formula & case & theory & remark & ¹⁷O QCC (C_Q) [MHz] & quadrupolar asymmetry parameter ηQ \\
\hline
amorphous InGaZnO4 (cooled at 270 K/ps) & O atom (bonded to 2 In and 2 Zn; 2.85 Å from the defect) at an O vacancy (charge +2; the missing O was bonded to 1 In, 1 Ga and 2 Zn; nearest metals In at 2.2 Å, Ga at 2.4 Å, Zn at 2.4 Å, Zn at 2.5 Å and In at 3.6 Å) & r²SCAN & such values missed their lab check; a learned potential made the glass & -2.00 & 0.52 \\